FeInUSe3 (space group Cmcm)
functional: HSE06
computed band gap: 0.00 eV

Cs2Li2PaTe4 (space group C2/m)
functional: HSE06
computed band gap: 2.13 eV

Mg3Ti2O7 (space group Cmc2_1)
functional: GW (G0W0@r²SCAN)
computed band gap: 5.13 eV

PdRhGeO6 (space group P4_2nm)
functional: HSE06
computed band gap: 1.50 eV

Ruddlesden–Popper Cs2SnI4
functional: HSE06
computed band gap: 1.17 eV

Ra2YbSbO6 (space group Fm-3m)
functional: r²SCAN
computed band gap: 0.80 eV

Au8SnSb2 (space group P-1)
functional: r²SCAN
computed band gap: 0.00 eV

Li3Mn2TaS6 (space group C2/m)
functional: HSE06
computed band gap: 1.29 eV

YIrF7 (space group P2_1/c)
functional: HSE06
computed band gap: 2.26 eV

BaCO3 (space group C2/c)
functional: HSE06
computed band gap: 6.34 eV

Sr2ScGeSe5 (space group Cmc2_1)
functional: HSE06
computed band gap: 0.00 eV

Ca3SnS4 (space group P4/mmm)
functional: r²SCAN
computed band gap: 0.55 eV